Calculations on SrLaAuSe3 (space group P21/m) with r²SCAN+rVV10 yield an electrons per atom (filled shells, La 5d) of 1.9, an electrons per atom (filled shells, La 4f) of 0.2, a band centre from the valence band top (filled shells, La 4f) of -1.69 eV, an electrons per atom (filled shells, Au 5d) of 9.7, a band centre from the valence band top (filled shells, Au 5d) of -3.83 eV and an electrons per atom (filled shells, Se 4p) of 4.9.